Computed values

LDA+U run on TaVSb2O10 (Cm) finished: hole effective mass (harmonic mean over directions) = 2.050 m_0
DFT (PBEsol) run on In2Ga2S3Se (Pm) (remark: doubtful) finished: hole effective mass (harmonic mean over directions) = 0.557 m_0
rev-vdW-DF2 run on cadmium(II) chloride (R-3m), 2D slab, 2-layer slab (remark: doubtful) finished: hole effective mass (harmonic mean over directions) = 1.133 m_0
DFT (PBEsol) run on SnGeSe2S2 (C2) (remark: doubtful) finished: hole effective mass (harmonic mean over directions) = 0.696 m_0
DFT (r2SCAN) run on Ba5Ta2Nb2O15 (P-3m1) (remark: doubtful) finished: hole effective mass (harmonic mean over directions) = 1.565 m_0
GLLB-SC run on MgZnCd2F8 (Immm) (remark: doubtful) finished: hole effective mass (harmonic mean over directions) = 2.468 m_0
DFT (PBE) run on CaPbS2 (R-3m) finished: hole effective mass (harmonic mean over directions) = 0.319 m_0
DFT (LDA) run on MgS (P42/mnm) finished: hole effective mass (harmonic mean over directions) = 4.324 m_0
rSCAN run on Hf2SnS6 (C2/m), 2D slab, thickness 1 layer finished: hole effective mass (harmonic mean over directions) = 0.438 m_0
DFT (PBE) run on Al2PAs (P3m1) finished: hole effective mass (harmonic mean over directions) = 0.325 m_0
DFT (r2SCAN) run on SnSiO4 (C2221) (remark: doubtful) finished: hole effective mass (harmonic mean over directions) = 3.932 m_0
PW91 run on Cd4ZnSe4S (Cm) finished: hole effective mass (harmonic mean over directions) = 0.193 m_0, mixing enthalpy with respect to Cm Cd4ZnS5 and Cm Cd4ZnSe5 = 6.154 meV/atom
DFT (PBEsol) run on cubic barium titanium oxide (Pm-3m) (remark: doubtful) finished: hole effective mass (harmonic mean over directions) = 1.079 m_0
DFT (PBE) run on Zn5S2SeTe2 (Imm2) (remark: doubtful) finished: hole effective mass (harmonic mean over directions) = 0.250 m_0
DFT (r2SCAN) run on MgZnGe2O6 (C2/c) (remark: doubtful) finished: hole effective mass (harmonic mean over directions) = 2.622 m_0
DFT (PBE) run on Ga2Al2AsSb3 (Cm) finished: hole effective mass (harmonic mean over directions) = 0.109 m_0
DFT (LDA) run on Zr3S4Se2 (C2/m) (remark: doubtful: the gap is so narrow that the bands may be inverted) finished: hole effective mass (harmonic mean over directions) = 0.514 m_0
PBEsol+D3(BJ) run on MgCdZnO3 (Cm) (remark: doubtful) finished: hole effective mass (harmonic mean over directions) = 0.646 m_0
DFT (PBEsol) run on Mo4S6TeSe, 2D slab (remark: doubtful) finished: hole effective mass (harmonic mean over directions) = 0.642 m_0
PBE+D3(BJ) run on MoSSe (Imm2), 2D slab, 2-layer slab finished: hole effective mass (harmonic mean over directions) = 1.206 m_0
DFT (r2SCAN) run on GaAl4P5 (Imm2) finished: hole effective mass (harmonic mean over directions) = 0.337 m_0
DFT (PBE) run on corundum-type cobalt sesquioxide (remark: doubtful) finished: hole effective mass (harmonic mean over directions) = 3.926 m_0
PBE+D3(BJ) run on Hf4TiS10 (C2/m) finished: hole effective mass (harmonic mean over directions) = 0.592 m_0
optB88-vdW run on HfZrTi2O8 (Pm) finished: hole effective mass (harmonic mean over directions) = 2.029 m_0